Simulation summary

crystal	space group	system	theory	remark	result
cubic VRh$_2$Ga	Fm$\bar{3}$m	-	PBEsol+DMFT	-	largest persistent d-electron local moment in the paramagnet 1.203 μ_B; instantaneous d-shell moment (maximum over sites) 2.104 μ_B; m*/m$_{band}$ 1.810
tetragonal Ti$_2$WIn	P4/mmm	-	PBEsol+DMFT	-	largest persistent d-electron local moment in the paramagnet 0.097 μ_B; instantaneous d-shell moment (maximum over sites) 1.613 μ_B; m*/m$_{band}$ 1.115
trigonal TaNbInC	P$\bar{3}$m1	-	PBEsol+DMFT	-	largest persistent d-electron local moment in the paramagnet 0.071 μ_B; instantaneous d-shell moment (maximum over sites) 1.702 μ_B; m*/m$_{band}$ 1.040
orthorhombic Ti$_3$V$_2$WRh$_3$Ga$_3$	Imm2	-	PBEsol+DMFT	-	largest persistent d-electron local moment in the paramagnet 2.688 μ_B; instantaneous d-shell moment (maximum over sites) 3.016 μ_B
TiCo2Pt	P4/mmm	-0.75% biaxial strain in the (001) plane	PBEsol+DMFT	-	largest persistent d-electron local moment in the paramagnet 0.436 μ_B; instantaneous d-shell moment (maximum over sites) 1.595 μ_B; m*/m$_{band}$ 1.727
tetragonal Ta$_2$TiAlN$_2$	P4/nmm	-	PBEsol+DMFT	-	largest persistent d-electron local moment in the paramagnet 0.246 μ_B; instantaneous d-shell moment (maximum over sites) 1.603 μ_B; m*/m$_{band}$ 1.140
tetragonal MnZn$_2$CoSe$_4$	P$\bar{4}$2m	uniaxial [001] strain of -0.75%	PBEsol+DMFT	-	largest persistent d-electron local moment in the paramagnet 4.687 μ_B; instantaneous d-shell moment (maximum over sites) 4.720 μ_B
WC-type NbN	-	-	PBEsol+DMFT	-	largest persistent d-electron local moment in the paramagnet 0.000 μ_B; instantaneous d-shell moment (maximum over sites) 1.567 μ_B
tetragonal FePd	I4$_1$/amd	-0.5% biaxial strain parallel to (001)	PBEsol+DMFT	-	largest persistent d-electron local moment in the paramagnet 2.767 μ_B; instantaneous d-shell moment (maximum over sites) 2.907 μ_B
cubic CoPt$_7$	Fm$\bar{3}$m	-	PBEsol+DMFT	-	largest persistent d-electron local moment in the paramagnet 1.890 μ_B; instantaneous d-shell moment (maximum over sites) 2.004 μ_B
cubic LiScRhAs	F$\bar{4}$3m	-	PBEsol+DMFT	-	largest persistent d-electron local moment in the paramagnet 0.000 μ_B; instantaneous d-shell moment (maximum over sites) 1.143 μ_B
orthorhombic Ta$_2$VB$_4$	Immm	-	PBEsol+DMFT	-	largest persistent d-electron local moment in the paramagnet 0.207 μ_B; instantaneous d-shell moment (maximum over sites) 1.785 μ_B; m*/m$_{band}$ 1.136
rhombohedral NbTa$_2$C$_2$	R$\bar{3}$m	-	PBEsol+DMFT	-	largest persistent d-electron local moment in the paramagnet 0.000 μ_B; instantaneous d-shell moment (maximum over sites) 1.661 μ_B; m*/m$_{band}$ 1.013
tetragonal Nb$_2$Pd	I4/mcm	-	PBEsol+DMFT	-	largest persistent d-electron local moment in the paramagnet 0.177 μ_B; instantaneous d-shell moment (maximum over sites) 1.775 μ_B; m*/m$_{band}$ 1.144
YTi2Ru3	P4/mmm	-	PBEsol+DMFT	-	largest persistent d-electron local moment in the paramagnet 0.023 μ_B; instantaneous d-shell moment (maximum over sites) 1.547 μ_B; m*/m$_{band}$ 1.103
lanthanum cobalt gallium antimonide (La2CoGaSb)	P4/mmm, no. 123	-	PBEsol+DMFT	-	largest persistent d-electron local moment in the paramagnet 0.025 μ_B; instantaneous d-shell moment (maximum over sites) 1.364 μ_B; m*/m$_{band}$ 1.054
orthorhombic Cr$_4$N	Cmmm	at 2.5 gigapascals	PBEsol+DMFT	-	largest persistent d-electron local moment in the paramagnet 0.494 μ_B; instantaneous d-shell moment (maximum over sites) 2.111 μ_B; m*/m$_{band}$ 1.505
monoclinic Sc$_2$Ti$_4$C$_3$	C2/m	-	PBEsol+DMFT	-	largest persistent d-electron local moment in the paramagnet 0.097 μ_B; instantaneous d-shell moment (maximum over sites) 1.556 μ_B; m*/m$_{band}$ 1.105
monoclinic Ca$_4$CdCuO$_6$	C2/m	-	PBEsol+DMFT	-	largest persistent d-electron local moment in the paramagnet 0.759 μ_B; instantaneous d-shell moment (maximum over sites) 0.912 μ_B
Ti2SnSe6	P-3m1	on the lattice of Hf2SnSe6	PBEsol+DMFT	-	largest persistent d-electron local moment in the paramagnet 0.052 μ_B; instantaneous d-shell moment (maximum over sites) 1.433 μ_B
tetragonal Rh$_5$Ni	P4/mmm	-	PBEsol+DMFT	-	largest persistent d-electron local moment in the paramagnet 0.229 μ_B; instantaneous d-shell moment (maximum over sites) 1.328 μ_B; m*/m$_{band}$ 1.351
rhombohedral RbRhSe$_2$	R$\bar{3}$m	-	PBEsol+DMFT	-	largest persistent d-electron local moment in the paramagnet 0.039 μ_B; instantaneous d-shell moment (maximum over sites) 1.168 μ_B
MoPAs	Cmc21	-2.25% biaxial strain in the (001) plane	PBEsol+DMFT	-	largest persistent d-electron local moment in the paramagnet 0.000 μ_B; instantaneous d-shell moment (maximum over sites) 1.702 μ_B; m*/m$_{band}$ 1.084
hexagonal ZrNi$_6$Si$_4$	P$\bar{6}$m2	-	PBEsol+DMFT	-	largest persistent d-electron local moment in the paramagnet 0.066 μ_B; instantaneous d-shell moment (maximum over sites) 0.979 μ_B; m*/m$_{band}$ 1.175
cubic TiIrP	F$\bar{4}$3m	-	PBEsol+DMFT	-	largest persistent d-electron local moment in the paramagnet 0.011 μ_B; instantaneous d-shell moment (maximum over sites) 1.537 μ_B
MgFe2O3	C2/m	-	PBEsol+DMFT	not the ground state	largest persistent d-electron local moment in the paramagnet 3.840 μ_B; instantaneous d-shell moment (maximum over sites) 3.860 μ_B
HfNiBi	F-43m	-1.5% biaxial strain in the (110) plane	PBEsol+DMFT	-	largest persistent d-electron local moment in the paramagnet 0.012 μ_B; instantaneous d-shell moment (maximum over sites) 0.969 μ_B; m*/m$_{band}$ 1.052
orthorhombic Sc$_6$Co$_3$InGa$_2$	Cmmm	-	PBEsol+DMFT	-	largest persistent d-electron local moment in the paramagnet 0.462 μ_B; instantaneous d-shell moment (maximum over sites) 1.487 μ_B; m*/m$_{band}$ 1.529
rhombohedral CdTiO$_3$	R3c	-	PBEsol+DMFT	-	largest persistent d-electron local moment in the paramagnet 0.055 μ_B; instantaneous d-shell moment (maximum over sites) 1.175 μ_B
AlB2-type MnB$_2$	-	uniaxial [1$\bar{1}$00] strain of +0.75%	PBEsol+DMFT	-	largest persistent d-electron local moment in the paramagnet 1.818 μ_B; instantaneous d-shell moment (maximum over sites) 2.502 μ_B
orthorhombic PtNiGeSi	Pmm2	-	PBEsol+DMFT	-	largest persistent d-electron local moment in the paramagnet 0.022 μ_B; instantaneous d-shell moment (maximum over sites) 0.979 μ_B; m*/m$_{band}$ 1.079
Ti3W2Ru	P4/mmm	-	PBEsol+DMFT	-	largest persistent d-electron local moment in the paramagnet 0.137 μ_B; instantaneous d-shell moment (maximum over sites) 1.596 μ_B; m*/m$_{band}$ 1.076